Calculations on BaIrAl₄ intermetallic (Pmma) with DFT-LDA yield a calculated band gap of 0.00 eV.